First-principles data

We ran PBE0-D3(BJ) on the gas-phase reaction PbF3 → PbF2 + F and found that its Pb-F distance to the leaving ligand in the reactant is 2.026 Å, its total Wiberg-Mayer bond order to the leaving ligand is 0.65, its relaxed force constant of the bond that breaks is 264 N/m, its Bader charge on the leaving ligand in the reactant is -0.62 e and its electronic dissociation energy to unrelaxed fragments is 156 kJ/mol.